compound, symmetry, case, functional, remark, result, experiment
Al3Cu2Ni, P2/m, "neutral Al vacancy defect (site 4 of 4), 24 atoms per supercell, pure elements as reference", GGA-PBE, -, formation enthalpy 1.2 eV, -
S3Se2Zn5, R3m, "(11-20) surface, 5.8 Å thick film", GGA-PBEsol, -, specific surface energy 0.5 J/m2, -
Ba2LiOsO6, Fm-3m, "neutral H interstitial, 30-atom cell, from the pure elements", DFT-LDA, -, formation enthalpy -0.6 eV, -
As2B6PSb3, P31m, -, GGA-PBE, -, calculated band gap 0.5 eV, -
Si3GeCSn, P1, -, PET-OMat-S (machine-learned potential), -, ΔH_f 0.2 eV atom⁻¹, -
AlInPSb, R3m, "substitutional S on the Sb site, 1 in every 7 substituted", GGA-PBEsol, -, substitution energy E_sub -1.1 eV, -
Hf4Zr4SiCN6, P2/m, -, MACE-MPA-0 (machine-learned potential), -, mean atomic volume 13 Å³/atom, -
rock-salt ClCs, Fm-3m, "substitutional Se on the Cl site, 1 in every 16 substituted", PET-OMat-S (machine-learned potential), -, substitution energy E_sub 3.1 eV, -
SSeSr2, P4/mmm, "(110) surface, 15.5 Å thick film", r²SCAN, -, ionization potential 4.8 eV, -
ZnZrO3, R3c, -, SevenNet-l3i5+D3(BJ) (machine-learned potential), without LO-TO splitting, maximum zone-center phonon frequency (no LO-TO splitting) 721 cm^-1, -
NiZr2, I4/mcm, "(101) surface, 6.0 Å thick film", GGA-PBE, doubtful: it includes the strain energy of another functional's geometry, specific surface energy 1.9 J/m2, -
Mg5O6Zn, C2/m, -, GGA-PBEsol, -, calculated maximum bandgap in the neighbourhood of the Fermi energy 3.511 eV; calculated HOMO-LUMO energy gap ΔE_HL 3.511 eV, -
B20 RuSi, -, "(001) surface, 7.1 Å thick film", r²SCAN, -, specific surface energy 2.3 J/m2, -
zinc-blende CdTe, -, "(110) surface, 11.7 Å thick film", vdW-DF-C09, -, specific surface energy 0.4 J/m2, -
C3Si5, -, two-dimensional (2D) nanosheet, GGA-PBEsol, -, calculated band gap 1.3 eV, -
Cl6FeSc, -, two-dimensional (2D) nanosheet, GGA-PBE, -, ionization potential 7.5 eV, -
PtSiV, -, "(110)-oriented film, film thickness ~8 Å, plane indexed on the ordered lattice, Nb replacing the outermost Si atoms", GGA-PBEsol, -, net magnetization 0.3 Bohr magnetons per atom, -
Ag3Mg, I4/mmm, "(100) surface, 8.1 Å thick film", PET-OMAD-S (machine-learned potential), -, specific surface energy 1.1 J/m2, -
GePt4Si3, Pmc2_1, "neutral Si-on-Ge antisite, calculated in a cell of 32 atoms", r²SCAN, -, electronic density of states near the Fermi level (within about 0.4 eV) 0.244 states/eV per atom, -
AlAs4Ga6InP4, P1, -, GFN1-xTB (tight binding), -, VRH shear modulus G 32.22 GPa; E_Hill 83.06 GPa; highest Γ-point phonon frequency of the simulation cell 366.6 cm^-1; ΔE_mix vs. Cm InGa3P2As2 and Cm AlGa3P2As2 -16.49 meV atom⁻¹, -
Si2Sn, I4/mmm, -, GGA-PBE, doubtful: it includes the strain energy of another functional's geometry, ΔH_f 0.4 eV atom⁻¹, -
GeO4Si, I4_1md, -, GGA-PBEsol, -, mean atomic volume 9 Å³/atom, -
MnZn, Pm-3m, "(110) surface, 4.2 Å thick film", WC, not the ground state, net magnetization 1.8 Bohr magnetons per atom, -
tetragonal BFe2, I4/mcm, "(101) surface, 4.8 Å thick film", r²SCAN+rVV10, -, calculated band gap 0.0 eV, "bulk BFe2 (I4/mcm): band gap 0 eV (a metal, no gap)"